Calculated properties

HSE12s run on ordered Cd0.5Mg0.5Se (Pmc21) finished: lowest Γ-point phonon frequency excluding acoustic modes (imaginary reported as negative) = 38.58 1/cm
DFT (r2SCAN) run on Cs2K2ZnSb2 (R-3m) finished: lowest Γ-point phonon frequency excluding acoustic modes (imaginary reported as negative) = 26.90 1/cm
DFT (LDA) run on TlAgSe (P4/nmm) finished: lowest Γ-point phonon frequency excluding acoustic modes (imaginary reported as negative) = 32.86 1/cm
DFT (r2SCAN) run on BaPtSn2Si (I4mm) finished: lowest Γ-point phonon frequency excluding acoustic modes (imaginary reported as negative) = 86.50 1/cm